Computed values

crystal  space group  system  theory  remark  result
Ti$_{2}$Pt$_{9}$Pd  P4/mmm  cobalt dopant on a platinum site (CoPt) (site 3 of 4), on 1 of 18 sublattice sites  PET-OMat-S (machine-learned potential)  -  substitution energy 0.5 eV
TiAu2Sn  P4/mmm  neutral Ti-on-Sn antisite, 32-atom cell  rev-vdW-DF2  -  DOS within ~0.4 eV of E$_{F}$ 0.808 states/eV per atom
AgCu$_{2}$Al  Pmmn  (100)-oriented surface, thickness t = 8.6 Å  HSEsol  -  DOS within ~0.2 eV of E$_{F}$ 0.307 states/eV per atom
Li$_{10}$ZnAgCu$_{2}$  C2  -  HSE12  -  DOS within ~0.4 eV of E$_{F}$ 0.300 states/eV per atom; E$_{mix}$ (ref. Li$_{5}$AgCu and Li$_{5}$ZnCu, both Imm2) -4.481 meV atom⁻¹
CaPd$_{2}$Ag$_{4}$  I4/mmm  neutral antisite palladium on the silver sublattice (PdAg), 28-atom host supercell  r2SCAN  -  mean outward relaxation of the nearest neighbours around the defect -0.030 Å; maximum displacement of a host atom from its unrelaxed position 0.156 Å
ZrGe2N4  R3m  In substituting for Ge (3-fold site), 1 in 8  SCAN0  doubtful: a hybrid seldom loses a moment, so this one has probably kept a false state from its start  computed largest E$_{g}$ near the Fermi energy 2.731 eV; computed E$_{LUMO}$ − E$_{HOMO}$ 0.000 eV; total magnetization of the cell 0.000 Bohr magnetons; maximum site-projected spin moment 0.000 Bohr magnetons
ordered Ga$_{0.5}$Al$_{0.5}$P$_{0.25}$Sb$_{0.75}$  Pmm2  -  PBEsol  -  E$_{f}$ -0.2 eV per atom
ordered W$_{0.5}$Mo$_{0.5}$GeSi  Amm2  -  r2SCAN  -  DOS within ~0.4 eV of E$_{F}$ 0.145 states/eV per atom